Computed values

formula & case & theory & remark & shortest C-Ir distance [Å] & Bader charge of the C solute [e] & Voronoi volume of the C solute [Å³] \\
\hline
interstitial C atom at the asymmetric Σ75 interface joining (3 $\bar{4}$ 0) and (2 $\bar{1}$1 10) faces of fcc Ir grains, 52.2° misorientation & site ranked 145 of 160 from the most stable by a learned potential, 0.9 solute atoms per nm² & r²SCAN & it moved off that site as it relaxed & 1.96 & -0.52 & 10.8 \\